Calculated properties

We ran DFT-PBEsol on La_{C} in 4H-SiC in P6_3mc, No. 186 (4H, La substituting for C(h) in an off-center geometry, charge +2, 1 unpaired electron) (remark: from a small supercell, whose images affect the defect strongly; sensitive to a small gap between the defect's levels) and found that its on-site force constant of La (softest direction) is 12.0 eV/Å², its on-site force constant of La (intermediate direction) is 14.7 eV/Å² and its on-site force constant of La (stiffest direction) is 16.7 eV/Å².
We ran ωB97M-V/SMD//B3LYP-D4 on the third transition state in the aqueous cleavage of the Si-H bond of SiF3-H by NH2O⁻ (3 further explicit waters, etchant at 1 mol/L, associative path; at this point: H transfer) and found that its Si-H Wiberg bond order (bond to the leaving group) is 0.78, its intrinsic atomic orbital charge on the central Si is 1.68 e and its intrinsic atomic orbital charge on the leaving H is -0.30 e.
We ran DFT-HSE06 on Sc on Zr's site next to Ta on Zr's site in monoclinic ZrO2 in P21/c (charge -1, spin 1/2, about C1 symmetry, nucleus: O with 1 Ta at 2.17 Å and 3 Zr at 2.17 to 2.28 Å, 2.17 Å from the atom with the most spin) and found that its isotropic ¹⁷O hyperfine coupling a is 1.68 MHz, its axial ¹⁷O hyperfine coupling b (A∥ = a + 2b) is -3.31 MHz, its quadrupole coupling eQVzz/h of ¹⁷O is -1.09 MHz, its field-gradient asymmetry η is 0.67, its net spin on the atom (in its Voronoi cell) is 0.034 electrons and its net p spin on the atom (in its PAW sphere) is 0.006 electrons.
When a C atom (bonded to N and 2 C; one of 2 alike) of intact adsorbed benzotriazole on fluorinated (-111) surface of monoclinic HfO2 with 18.3 F atoms per nm² (coverage 0.76 × 10¹⁴ cm⁻²) is calculated with HSE06 ΔSCF on r2SCAN+rVV10 geometries (remark: not checked against measurements; the surface is metastable, as it has a lower form; a bond of the surface opens), the core-level C 1s binding-energy shift (relative to C bonded to N and 2 C in gaseous benzotriazole, a mean over 2 such atoms) is 1.29 eV.
When an O atom (bonded to 1 In and 3 Zn; 3.87 Å from the defect) at two interstitial H from a split H2 (charge 0; as one H on metal and a hydroxyl; the metals nearest to either H are Zn at 1.6 Å, Zn at 1.7 Å, Zn at 2.5 Å, Zn at 2.5 Å and In at 2.7 Å) in amorphous indium zinc oxide with an atomic In:Zn ratio of 1:3 is calculated with HSE06 on r2SCAN geometries (remark: such values missed their lab check; a learned potential made the glass; includes a lasting rearrangement of the glass), the quadrupole coupling C_Q of ¹⁷O is -1.45 MHz.
When an ordered monolayer of the thiol C10H5F17S (R-SH → RS* + H*, R = 1H,1H,2H,2H-perfluorodecyl, H* on a surface anion) on bare β-Ga2O3(010) is calculated with optB88-vdW on rev-vdW-DF2 geometries (remark: this kind of calculation missed its lab check), the packing density with the lowest energy per molecule (out of 1.46 and 2.91) is 1.46 molecules/nm².
We ran r2SCAN+rVV10 on initially clean NiSi(010) (Pnma setting, b the shortest axis) after adsorption of 14.2 S/nm² (1.13 nm² surface cell) (remark: a rebuilt layer, which a real surface needn't reach; the starting surface has a lower form) and found that its number of broken back bonds in the cell is 22.
We ran HSE06 ΔSCF on r2SCAN+rVV10 geometries on an O atom (bonded to Ru, and to Al of the surface) of intact adsorbed RuO4 on a-Al2O3 (7.2 F/nm²) (coverage 0.90 × 10¹⁴ cm⁻²) (remark: not checked against measurements; one small patch, and a learned potential made the glass; the surface is metastable, as it has a lower form; less sure, as electrons probably drifted into a level that the hole pulls down) and found that its core-level O 1s binding-energy shift (relative to O bonded to Ru in gaseous RuO4) is -0.29 eV.
When a Ga atom (bonded to 4 O; 3.44 Å from the defect) at interstitial H (charge -1; as a hydroxyl; nearest metals Zn at 2.2 Å, Ga at 2.6 Å, Ga at 2.7 Å, Ga at 2.8 Å and Ga at 2.9 Å) in amorphous gallium zinc oxide with an atomic Ga:Zn ratio of 5:1 is calculated with LAK on r2SCAN geometries (remark: such values missed their lab check; a learned potential made the glass; metals trap two of the electrons; includes a lasting rearrangement of the glass), the quadrupole coupling C_Q of ⁷¹Ga is 19.8 MHz.
We ran HSE06 on r2SCAN+rVV10 geometries on t-Hf0.75Zr0.25O2:Ga (P42/nmc) with 6.25% Ga on the cation sublattice and 1.56% charge-compensating V_O on the O sublattice (zero stress, one Hf23Zr7Ga2O63 special quasirandom structure (SQS)) (remark: not checked against measurements; the tetragonal cell is distorted, and is tetragonal only on average) and found that its highest filled level relative to the polar Pca21 phase's (aligned at the anions) is -0.08 eV and its lowest empty level relative to the polar Pca21 phase's (aligned at the anions) is 0.54 eV.
We ran r2SCAN+rVV10 on the ligand transfer F* + ZrCl4 → Cl* + ZrFCl3, which hands Cl to a top Li atom (originally bonded to 5 F) on LiF (100) surface (1.18 nm² surface cell) (remark: not checked against measurements) and found that its energy of the most strongly bound state found (relative to the separated reactants) is -1.14 eV and its reaction energy (from the most strongly bound state found to the separated products) is 1.24 eV.
We ran r2SCAN+rVV10 on hexagonal 2H-MoTe2 (P63/mmc) with Te sites 1.56% occupied by N (4.1×10²⁰ dopants/cm³) (bulk layered crystal, periodic neutral dopants, undoped r2SCAN+rVV10 lattice, site symmetry 3m) (remark: not checked against measurements) and found that its mean nearest-neighbor distance of N is 1.992 Å, its displacement of N from the lattice site is 1.01 Å, its magnetic moment per dopant is 0.87 μB and its mean nearest-neighbor distance of the replaced atom in the undoped host is 2.722 Å.
When monoclinic (P21/c) Hf0.5Zr0.5O2 with Sc on 12.5% of the cation sites and Mo on 6.25% of the cation sites (stress-free, one quasi-random Hf13Zr13Sc4Mo2O64 cell) is calculated with DFT-r2SCAN (remark: not checked against measurements), the energy relative to the polar Pca21 phase is -53.9 meV per formula unit.
When Ta(NMe2)5 adsorbed on bare In0.5Ga0.5As(110) (molecularly adsorbed at 0.51 per nm²) is calculated with r2SCAN+rVV10 (remark: this method missed its lab check; the alloy is an ordered stand-in), the adsorption energy (negative if bound) is -1.32 eV.
We ran HSE06 on r2SCAN geometries on an In atom (neighbours O at 2.07, 2.11, 2.27 and 2.38 Å; H at 1.78 Å; nearest metal Ga at 3.28 Å; 1.65 Å from the defect) at an O vacancy holding one H (charge -1; as H on metal; the missing O was bonded to 2 In and 1 Ga; nearest metals In at 1.6 Å, Ga at 2.4 Å, In at 2.4 Å, Ga at 2.8 Å and Zn at 3.1 Å) in a-InGaZnO (In:Ga:Zn = 2:3:1) (remark: such values missed their lab check, which had only other elements; a learned potential made the glass; metals trap two of the electrons, and in HSE06 such forms are almost never as stable as charge +1) and found that its quadrupole coupling C_Q of ¹¹⁵In is -471 MHz and its field-gradient asymmetry η is 0.25.
We ran RPBE//rev-vdW-DF2 on the dissociation of adsorbed SiH3Cl into adsorbed SiH3 and Cl on the Si-terminated C54-TiSi2(111) surface precovered with 1.7 C6H6/nm² (surface cell area 1.82 nm²) (remark: not checked against measurements; a pose with a barely broken bond is lower; an adsorbed state may be short-lived) and found that its reaction energy (each species adsorbed separately) is -0.26 eV.
When a C atom (in a molecule with no bond to the surface; bonded to 2 H, C and Si) of intact adsorbed Si(nPr)(OMe)3 on α-cristobalite SiO2 (101) with a trimethylsiloxy grafting density of 2.4 nm⁻² and a surface OH density of 2.4 nm⁻² (coverage 0.61 × 10¹⁴ cm⁻²) is calculated with HSE06 ΔSCF on r2SCAN+rVV10 geometries (remark: its lab check passed, but had no case like this; one of several forms of this termination), the core-level C 1s binding energy (from the vacuum level of the adsorbate-free surface, calibrated to one measured line) is 289.52 eV.
When an O atom (bonded to 1 In and 3 Zn; 2.94 Å from the defect) at interstitial H (charge -1; as H on metal; nearest metals Zn at 1.7 Å, In at 1.9 Å, Zn at 2.7 Å, Zn at 2.8 Å and Zn at 3.0 Å) in amorphous In-Zn oxide (In:Zn = 1:5) is calculated with DFT-r2SCAN (remark: such values missed their lab check; a learned potential made the glass; usually not the lowest form at this charge; includes a lasting rearrangement of the glass; the sign means little, as η is near 1), the quadrupole coupling C_Q of ¹⁷O is 1.61 MHz and the field-gradient asymmetry η is 0.90.
We ran DFT-HSE06 on Cr on Ga's site in zinc-blende GaAs in F-43m (charge 0, spin 3/2, about C3v symmetry, nucleus: Cr with 4 As at 2.46 to 2.47 Å, part of the defect and with the most spin) (remark: transition-metal guests' couplings missed their lab check; the orbital term is left out, and may be large) and found that its principal ⁵³Cr hyperfine value (smallest in size) is 4.93 MHz, its principal ⁵³Cr hyperfine value (middle in size) is 17.2 MHz, its principal ⁵³Cr hyperfine value (largest in size) is 17.2 MHz and its core-polarization part of the isotropic ⁵³Cr hyperfine coupling is 63.2 MHz.
We ran DFT-HSE06 on F on O's site next to N on O's site in HfZrO4 in Pc (polar orthorhombic phase, Hf and Zr in alternate (001) planes, charge -1, spin 1/2, on the O site with 1 Hf and 2 Zr at a mean 2.11 Å and the O site with 2 Hf and 2 Zr at a mean 2.19 Å, about C1 symmetry, nucleus: Hf with 7 O at 2.05 to 2.26 Å, 3.24 Å from the atom with the most spin) (remark: hardly checked against measurements for such a metal; the isotropic part lacks core polarization) and found that its isotropic ¹⁷⁷Hf hyperfine coupling a is -8.06 MHz and its axial ¹⁷⁷Hf hyperfine coupling b (A∥ = a + 2b) is 2.73 MHz.
We ran r2SCAN+rVV10 on the reaction N-AlMe(OiPr)* + N2H4 → N-Al(OiPr)(NHNH2)* + CH4 (co-reactant's ligand exchange; following N-H* + AlMe2(OiPr) → N-AlMe(OiPr)* + CH4; the grafted Al is bonded to one N and one NH2 of the surface) on AlN(10-10) with full NH2 coverage of the surface Al sites and full H coverage of the surface N sites (one per site) (0.93 nm² surface cell) and found that its zero-point correction to the activation barrier (from the adsorbed state) is -0.13 eV, its zero-point correction to the transition-state energy (relative to the separated reactants) is -0.08 eV, its zero-point correction to the adsorption energy before reaction is 0.05 eV and its zero-point correction to the reaction energy (from the separated reactants to the separated products) is -0.02 eV.
We ran transition-state theory on ωB97M-V//PBE0-D3(BJ) with Lindemann falloff on the gas-phase reaction CH2CCHCHCHCCH → CHCCHCCHCCH + H2 (remark: this method missed its lab check on main-group rates) and found that its log10 of the rate constant in s⁻¹ (300 °C, in 100 Pa of N2) is -20.3.
We ran PBEsol with a finer k-mesh on r2SCAN+rVV10 geometries on a short-circuited capacitor of (001)-oriented monoclinic HfO2 (space group P21/c) with (110)-oriented rhodium electrodes (8 cation planes thick, polar-phase lattice imposed, twofold axis a aligned with the polar phase's long axis, fcc rhodium strained to the film, atomically sharp single-domain model) (remark: not checked against measurements) and found that its energy relative to the same capacitor with a polar film is -53 meV per formula unit.
We ran HSE06 ΔSCF on r2SCAN+rVV10 geometries on an I atom (bonded to Hf) of intact adsorbed HfI4 on Ge(100)-p(2×2) (clean, buckled dimers) (coverage 0.78 × 10¹⁴ cm⁻²) (remark: not checked against measurements; less sure, as electrons probably drifted into a level that the hole pulls down; a charge-transfer final state, so the main line may lie higher) and found that its core-level I 3d5/2 binding-energy shift (relative to I bonded to Hf in gaseous HfI4) is -1.79 eV.
We ran transition-state theory on HSE06-D3(BJ)//r2SCAN+rVV10 on the reaction As (adatom) + P (top layer) → As (top layer) + P (adatom) (an adatom's exchange into the top layer) on clean (110)-oriented GaP surface (1.25 nm² surface cell) (remark: not checked against measurements) and found that its log10 of the rate constant of crossing the barrier in s⁻¹ (400 °C) is 6.0, its log10 of the rate constant of crossing the barrier in s⁻¹ (550 °C) is 7.3 and its log10 of the rate constant of crossing the barrier in s⁻¹ (700 °C) is 8.1.
When Ag on Ge's site in rutile GeO2 in P42/mnm (net spin 1 μB at charge 0 and 2 μB at charge -1) is calculated with HISS (remark: such values missed their lab check), the vertical emission energy if radiative (electron capture at charge 0) is 2.20 eV, the vertical photoionization energy (electron release from charge -1) is 4.26 eV, the vertical emission energy if radiative (hole capture at charge -1) is 0.78 eV and the vertical photoionization energy (hole release from charge 0) is 2.84 eV.
When the abstraction IrCl(CO)3(g) + CH3(g) → Ir(CO)3(g) + CH3Cl(g) is calculated with PBE0-D3(BJ)//ωB97X-D3(BJ) (remark: the same calculation in ωB97M-V missed its lab check on transition metals' reaction enthalpies; strong spin-orbit coupling is left out), the reaction enthalpy at 298 K is 28.8 kJ/mol.
When the reaction [Pd(HSO4)(H2O)3]⁺(aq) ⇌ [Pd(SO4)(H2O)3](aq) + H⁺(aq) (ligand, in any protonation state: sulfate) is calculated with DLPNO-CCSD(T)/CBS//B3LYP-D4 plus ωB97M-V/SMD solvation with no outer waters and a literature proton hydration energy (remark: the same calculation in ωB97M-V/SMD missed its lab check; the method's mean absolute error on like measurements is 4.4 log units), the pKa at 25 °C is -6.6.
When N interstitial defect near the interface between SiO2 and the underlying Si3N4 (3.1 Å into amorphous Si3N4 from interface 1, bonded to 1 N + 2 Si at charge +1 and to 3 Si at charge -3) is calculated with DFT-HSE06 (remark: one site in one model), the net spin moment (charge state -3) is 0.00 μB, the length of the N atom's shortest bond, to Si (charge state -3) is 1.660 Å and the intrinsic atomic orbital (IAO) charge of the N atom (charge state -3) is -1.12 e.
When an O atom (bonded to 3 Ga at 1.85 to 1.86 Å) in a-InGaZnO (In:Ga:Zn = 1:4:1) (quenched sample no. 6, free of defects) is calculated with DFT-r2SCAN (remark: such values missed their lab check; a learned potential made the glass), the quadrupole coupling C_Q of ¹⁷O is 5.08 MHz and the field-gradient asymmetry η is 0.22.
We ran DFT-r2SCAN on Cl bound to the Ti vacancy in Ti2CN in I4_1/amd, No. 141 (Cl site with 5 Ti, 4 C, 5 N neighbours, displaced host C atoms) and found that its vibrational energy ħω of Cl in the fixed host (lowest of three modes) is 29 meV, its vibrational energy ħω of Cl in the fixed host (middle of three modes) is 45 meV and its vibrational energy ħω of Cl in the fixed host (highest of three modes) is 46 meV.
When t-Hf0.5Zr0.5O2:Eu (P42/nmc) with 6.25% Eu on the cation sublattice and 1.56% charge-compensating V_O on the O sublattice (zero stress, one Hf15Zr15Eu2O63 special quasirandom structure (SQS)) is calculated with DFT (LDA) (remark: the same calculation in r2SCAN+rVV10 missed its lab check), the energy relative to the polar Pca21 phase is 3.8 meV per formula unit.